Computed values

pristine Ru(0001), reaction MoCl5 → MoCl4* + Cl* at a full inhibitor layer of 3-hexyne (bound by hexyne → C6H9* + ½ H2; 3.2 per nm²), simulation cell cross-section 1.57 nm² | r²SCAN+rVV10 (remark: not checked against measurements; an unconfirmed saddle) | transition-state energy (relative to the separated reactants): -1.15 eV | shift of the transition-state energy by the inhibitor (inhibited less uninhibited surface, each at its best site): 4.67 eV
pristine Cu(111), reaction HfCp(NMe2)3 → C11H22HfN3* + H* (by C-H scission; HfCp(NMe2)3 = (cyclopentadienyl)tris(dimethylamido)hafnium) at a full inhibitor layer of acetylacetone (enol) (bound by Hacac → C5H7O2* + ½ H2; 2.7 per nm²), simulation cell cross-section 1.48 nm² | optB88-vdW//r²SCAN+rVV10 (remark: not checked against measurements; the inhibitors move aside, over an unknown barrier) | transition-state energy (relative to the separated reactants): 0.44 eV | activation barrier (from the adsorbed state): 1.46 eV | shift of the transition-state energy by the inhibitor (inhibited less uninhibited surface, each at its best site): 0.98 eV
amorphous TiO2 with 4.1 OH per nm², reaction O-[C4H12NSi]* + TiCl4 → O-TiCl3* + [C4H12NSi]Cl* at a full inhibitor layer of bis(dimethylamino)dimethylsilane (bound by SiMe2(NMe2)2 + H* → SiC4H12N* + C2H7N; 2.0 per nm²), 1.46 nm² cell | HSE06-D3(BJ)//r²SCAN+rVV10 (remark: not checked against measurements; one patch of a glass that a learned potential made) | transition-state energy (relative to the separated reactants): 0.19 eV | activation barrier (from the adsorbed state): 0.96 eV | reaction energy (from the separated reactants to the adsorbed products): -0.64 eV
pristine W(110), reaction MoO2Cl2 → MoOCl2* + O* at a full inhibitor layer of acetic acid (bound by AcOH → C2H3O2* + ½ H2; 7.4 per nm²), simulation cell cross-section 1.48 nm² | optB88-vdW//r²SCAN+rVV10 (remark: not checked against measurements; from a constrained structure, not a true saddle; the inhibitors move aside, over an unknown barrier; the top may be a constrained point on the way into the layer) | transition-state energy (relative to the separated reactants): 1.60 eV | shift of the transition-state energy by the inhibitor (inhibited less uninhibited surface, each at its best site): 5.89 eV
clean TiN(100), reaction [C5H7O2]* + MoCp2H2 → H* + [C5H7O2]MoH(C5H5)2* (MoCp2H2 = bis(cyclopentadienyl)dihydridomolybdenum) at a full inhibitor layer of acetylacetone (enol) (bound by Hacac → C5H7O2* + ½ H2; 3.4 per nm²), less one molecule per cell,, simulation cell cross-section 1.78 nm² | rev-vdW-DF2//r²SCAN+rVV10 (remark: not checked against measurements; from a constrained structure, not a true saddle; the constraint may raise the top) | transition-state energy (relative to the separated reactants): 2.82 eV | activation barrier (from the adsorbed state): 3.26 eV
amorphous HfO2 with 6.7 OH/nm², reaction O-[C4H12NSi]* + Hf(NMe2)4 → O-Hf(NMe2)3* + [C4H12NSi]NMe2 (Hf(NMe2)4 = tetrakis(dimethylamido)hafnium) at a full inhibitor layer of bis(dimethylamino)dimethylsilane (bound by SiMe2(NMe2)2 + H* → SiC4H12N* + C2H7N; 1.7 per nm²), less one molecule per cell,, simulation cell cross-section 1.19 nm² | rev-vdW-DF2//r²SCAN+rVV10 (remark: not checked against measurements; from a constrained structure, not a true saddle; one patch of a glass that a learned potential made) | transition-state energy (relative to the separated reactants): -0.08 eV | activation barrier (from the adsorbed state): 1.14 eV
OSG network (SiCOH) of composition Si27C18O45H54 with 1.5 silicon atoms per CH3 group, reaction Si-CH3 + H2 → Si-H + CH4 of one molecule with one Si-CH3 bond, one bond chosen as representative, 1.83 Å long, coordination 3 O + 1 C at the attacked Si and 3 H + 1 Si at the leaving C, angles to the bond at that C 109°, 110°, 113° | PBE0-D3(BJ) on r²SCAN+rVV10 geometries (remark: barely checked against measurements; the glass is a bond-switching model; other bonds change too; probably about 0.2 eV too low, to judge by coupled cluster on molecules) | transition-state energy (relative to the free gas and the empty glass): 3.01 eV | activation barrier (from the molecule's lowest state beside the bond): 3.13 eV
pristine Mo(110), reaction MoCl5 → MoCl4* + Cl* at a full inhibitor layer of acetic acid (bound by AcOH → C2H3O* + O* + ½ H2; 3.9 per nm²), simulation cell cross-section 1.54 nm² | optB88-vdW//r²SCAN+rVV10 (remark: not checked against measurements; from a constrained structure, not a true saddle) | transition-state energy (relative to the separated reactants): -2.15 eV
pristine Pt(111), reaction MoO2Cl2 → MoO2Cl* + Cl* at a full inhibitor layer of ethanol (bound by EtOH → C2H5O* + ½ H2; 4.2 per nm²), simulation cell cross-section 1.67 nm² | optB88-vdW//r²SCAN+rVV10 (remark: not checked against measurements; the inhibitors move aside, over an unknown barrier; the reference layer relaxed to a lower form; the top may be a constrained point on the way into the layer) | transition-state energy (relative to the separated reactants): 0.29 eV | shift of the transition-state energy by the inhibitor (inhibited less uninhibited surface, each at its best site): 1.40 eV
methyl-terminated amorphous SiO2 with residual OH (2.8 Si-CH3 and 1.4 OH per nm²), a model of SiOCH, reaction O-H* + Ru(tmm)(CO)3 → O-Ru(CO)3(tmm·H)* (Ru(tmm)(CO)3 = tricarbonyl(trimethylenemethane)ruthenium) at a full inhibitor layer of butylphosphonic acid (bound by BuPO3H2 + OH* → PC4H10O3* + H2O; 0.7 per nm²), simulation cell cross-section 1.45 nm² | rev-vdW-DF2//r²SCAN+rVV10 (remark: not checked against measurements; one patch of a glass that a learned potential made; the slab may have a lower form) | transition-state energy (relative to the separated reactants): 0.93 eV | activation barrier (from the adsorbed state): 1.44 eV | shift of the transition-state energy by the inhibitor (inhibited less uninhibited surface, each at its best site): 0.46 eV | reaction energy (from the separated reactants to the adsorbed products): -0.02 eV
amorphous Al2O3 with 7.2 OH per nm², reaction [C6H6N]* + W(CO)6 → [C6H6N]W(CO)5* + CO at a full inhibitor layer of aniline (bound by aniline + OH* → C6H6N* + H2O; 4.5 per nm²), less one molecule per cell,, 1.11 nm² cell | rev-vdW-DF2//r²SCAN+rVV10 (remark: not checked against measurements; one patch of a glass that a learned potential made; the slab has a lower form) | transition-state energy (relative to the separated reactants): 1.61 eV | activation barrier (from the adsorbed state): 2.03 eV | reaction energy (from the separated reactants to the adsorbed products): 0.83 eV | reaction energy (from the separated reactants to the separated products): 0.84 eV
amorphous Si3N4 surface with 4.3 NH2 nm⁻² and 4.3 NH nm⁻², reaction N-H* + HfCp(NMe2)3 → N-Hf(C5H5)(NMe2)2* + HNMe2 (HfCp(NMe2)3 = (cyclopentadienyl)tris(dimethylamido)hafnium) at a full inhibitor layer of butanoic acid (bound by nPrCOOH + NH2* → C4H7O2* + NH3; 4.3 per nm²), simulation cell cross-section 1.16 nm² | ωB97M-V//r²SCAN+rVV10 (remark: not checked against measurements; from a constrained structure, not a true saddle; its edge-sharing tetrahedra may be unusually reactive; one patch of a glass that a learned potential made; the slab has a lower form) | transition-state energy (relative to the separated reactants): 4.33 eV | activation barrier (from the adsorbed state): 5.34 eV | shift of the transition-state energy by the inhibitor (inhibited less uninhibited surface, each at its best site): 4.87 eV
Al0.5Ga0.5N(10-10) surface without adsorbates, reaction NH3(g) → NH2* + H* (dissociative adsorption; NH2 goes to the Ga atom and H to the N atom) at two bonded surface atoms (bare Ga and bare N), periodic surface cell, 1.27 nm² | rev-vdW-DF2//r²SCAN+rVV10 (remark: r2SCAN+rVV10 missed its lab check on barriers; one random arrangement of the alloy) | transition-state energy (relative to the separated reactants): -0.69 eV | reverse barrier: 1.19 eV
adsorbate-free Si(001)-2×1 with SB steps in the rebonded configuration, reaction AsH2C(CH3)3(g) → AsHC(CH3)3* + H* (dissociative adsorption) at two neighbouring rebonded atoms at a step's foot (bare Si and bare Si), periodic surface cell, 4.73 nm² | RPBE//r²SCAN+rVV10 (remark: r2SCAN+rVV10 missed its lab check on barriers; the steps were kept buckled, though a level form with spins is lower in some methods) | transition-state energy (relative to the separated reactants): -0.56 eV
hydroxylated monoclinic ZrO2(-111), with 4.5 bridging OH per nm², reaction [C5H7O2]* + MoO2Cl2 → Cl* + [C5H7O2]MoO2Cl* at a full inhibitor layer of acetylacetone (enol) (bound by Hacac + OH* → C5H7O2* + H2O; 3.0 per nm²), 1.33 nm² cell | rev-vdW-DF2//r²SCAN+rVV10 (remark: not checked against measurements; an unconfirmed saddle) | transition-state energy (relative to the separated reactants): 0.44 eV | activation barrier (from the adsorbed state): 0.90 eV
hydrogenated amorphous silicon carbon nitride (SiCN:H) with 39 at.% H (model composition Si36N22C28H54), reaction Si-C + H2O → Si-OH + H-C of one molecule with one Si-C bond, for a single site chosen for its low-energy transition state, bond length 1.91 Å, the Si under attack bound to 1 N and 3 C and the departing C to 4 Si, Si–C–Si angles to the bond 99°, 102° and 108° | r²SCAN+rVV10 (remark: barely checked against measurements; the glass is a bond-switching model; other bonds change too; probably about 0.2 eV too low, to judge by coupled cluster on molecules; the highest of 3 saddles) | transition-state energy (relative to the free gas and the empty glass): 0.83 eV | activation barrier (from the molecule's lowest state beside the bond): 1.07 eV